Computed values

## Nb3WS5Te3 (space group Cm)
LDA results
remark: doubtful: it includes the strain energy of another functional's geometry
energy of mixing ΔE_mix (reference states: W4S5Te3 and Nb4S5Te3, both in space group Cm): 3.435 meV/atom